Computed values

DD-PBE0 on HSE06 geometries predicts that the H(i)–Ta(Hf) center in o-hafnia (space group Pca2_1) (charge -1, spin 1/2, about C1 symmetry, nucleus: Hf with 7 O at 2.06 to 2.25 Å, 3.67 Å from the atom with the most spin) (remark: hardly checked against measurements for such a metal; the electron may be partly the host's own; the isotropic part lacks core polarization) has an isotropic component of the ¹⁷⁷Hf hyperfine tensor of 5.50 MHz and a ¹⁷⁷Hf anisotropic hyperfine parameter b (A∥ = a + 2b) of 0.39 MHz.